Al2AsBi (I-42d, No. 122), (110) surface plane, slab thickness = 8.5 Å; HSE12+SOC (remark: doubtful: it includes the strain energy of another functional's geometry); surface energy per unit area 0.59 J/m²
Al2Au4Sr3 (C2/m, No. 12), (010) surface plane, slab thickness = 6.9 Å; HISS (remark: doubtful: it includes the strain energy of another functional's geometry); surface energy per unit area 0.86 J/m²
Ti2Sr2As2OF2 (I4/mmm, No. 139), (100) surface plane, slab thickness = 6.0 Å; DFT-PBEsol; surface energy per unit area 1.19 J/m²
Sc6As2S (C2/m), (010) surface, 5.6 Å film; BEEF-vdW (remark: doubtful: it includes the strain energy of another functional's geometry); surface energy per unit area 1.36 J/m²
La2PdAgGe2 (P-6m2), (11-20) surface, 11.0 Å film; DFT-HSE06 (remark: doubtful: it includes the strain energy of another functional's geometry); surface energy per unit area 1.20 J/m²
Sn2Rh2Sr (I4/mmm, No. 139), (100) surface plane, slab thickness = 4.4 Å; HISS (remark: doubtful: it includes the strain energy of another functional's geometry); surface energy per unit area 1.15 J/m²
HfNbInC (P-3m1), (11-20) surface, 6.4 Å film; SevenNet-0 (machine-learned potential); surface energy per unit area 1.80 J/m²
SnMgNa2Se4 (I-4, No. 82), (100) surface plane, slab thickness = 10.3 Å; DFT-r2SCAN; surface energy per unit area 0.40 J/m²
Sr4PbSe5 (I4/m), (100) surface, 4.9 Å film; DFT-HSE06; surface energy per unit area 0.50 J/m²
MgCdSSe (Cm), (010) surface, 6.3 Å film; PET-OMAD-S (machine-learned potential); surface energy per unit area 0.44 J/m²
PtGeSb (P21/c), (001) surface, 5.8 Å film; DFT (LDA) (remark: doubtful: it includes the strain energy of another functional's geometry); surface energy per unit area 0.98 J/m²
Al7Ta6 (R-3m, No. 166), (10-11) surface plane, slab thickness = 8.7 Å; DFT-r2SCAN; surface energy per unit area 2.16 J/m²
Pd5Se2 (C2/c, No. 15), (001) surface plane, slab thickness = 13.6 Å; DFT-PBEsol; surface energy per unit area 0.98 J/m²
ordered InP0.5Sb0.5 (C2, No. 5), (100) surface plane, slab thickness = 17.5 Å; DFT-HSE06; surface energy per unit area 0.53 J/m²
CoRu3 (P6_3/mmc, No. 194), (10-10) surface plane, slab thickness = 9.1 Å; DFT-r2SCAN (remark: doubtful: it includes the strain energy of another functional's geometry); surface energy per unit area 2.74 J/m²
CuMn4Ti5 (P4/mmm, No. 123), (110) surface plane, slab thickness = 8.4 Å; DFT-PBEsol; surface energy per unit area 2.56 J/m²